Computed values

NiSrOTe (Cmcm) by GGA-PBE (remark: doubtful) => N(E) within ~0.2 eV of EF 0.428 states/eV per atom